First-principles data

θ-Al2O3 in C2/m, N on O's site next to Si on Al's site, in its lowest form at each charge by DD-r²SCAN (remark: not checked against measurements) → relaxation volume ΔV_rel of the 0 charge state -0.4 Å3, formation energy sensitivity to equibiaxial tensile strain in the (001) plane for the defect with charge 0, ∂E_form/∂ε -17 meV/%, strain derivative of the defect formation energy under uniaxial tension along [100], charge state 0 -31 meV/%
ZnO, Fe_i center, in the lowest-lying minimum on its diffusion path by r2SCAN meta-GGA (remark: a rival form or path lies close; not checked against measurements) → relaxation volume for q = +2, EF at the VBM 16.6 Å3, Ω_rel for q = +2 with EF at the conduction-band minimum 19.9 Å3